{"compound": "amorphous SiO₂ surface at a coverage of 4.1 Si-CH₃ groups per nm²", "system": "O atom (in C3H6O; bonded to C, and to Si of the surface) of reacted acetone (turned into C4H9O (with CH3 from the slab, on Si)), coverage 0.69 × 10¹⁴ cm⁻²", "method": "PBEsol ΔSCF on r2SCAN+rVV10 geometries", "remark": "its lab check passed, but had no case like this; one small patch, and a learned potential made the glass; other products may be lower", "O 1s BE (vs. E_vac of the adsorbate-free surface, one-point calibration to experiment) [eV]": 537.05, "ΔBE(O 1s) vs. the substrate peak [eV]": -0.26}
{"compound": "hydroxylated m-HfO₂(-111) slab with 2.3 singly coordinated and 2.3 bridge-bonded OH groups per nm² of surface", "system": "O atom (bonded to C, and to Hf of the surface) of intact adsorbed HCOOH, coverage 0.76 × 10¹⁴ cm⁻²", "method": "HSE06 ΔSCF on r2SCAN+rVV10 geometries", "remark": "its lab check passed, but had no case like this; at best metastable, as a reacted form is lower", "O 1s BE (vs. E_vac of the adsorbate-free surface, one-point calibration to experiment) [eV]": 537.85, "ΔBE(O 1s) vs. the substrate peak [eV]": 2.66}
{"compound": "amorphous Al2O3 with 7.2 F per nm²", "system": "O atom (bonded to O and Al of the surface) of adsorbed atomic O, coverage 0.90 per nm²", "method": "HSE06 ΔSCF on r2SCAN+rVV10 geometries", "remark": "its lab check passed, but had no case like this; one small patch, and a learned potential made the glass; the surface is metastable, as it has a lower form; a bond of the surface opens; less sure, as electrons probably drifted into a level that the hole pulls down", "O 1s BE (vs. E_vac of the adsorbate-free surface, one-point calibration to experiment) [eV]": 538.89, "ΔBE(O 1s) vs. the substrate peak [eV]": 1.18}